First-principles data

At the DFT (PBEsol) level, Mn₂FeNi₃ (space group Pmmm, no. 47) (-3% strain along the [100] axis, no transverse cell relaxation) shows a total magnetic moment per atom of 0.99 μB per atom.
At the DFT (r2SCAN) level, Li₆CuVF₁₂ (space group R3̄, no. 148) shows a total magnetic moment per atom of 0.05 μB per atom.
According to DFT (PBE), YCrO3 (space group Pnma) (-0.5% biaxial strain in the (001) plane) (remark: not the ground state) has a total magnetic moment per atom of 0.60 μB per atom.
At the DFT (PBEsol) level, Sn₂FeNbO₆ (space group P4/mmm, no. 123) (3 GPa) shows a total magnetic moment per atom of 0.25 μB per atom.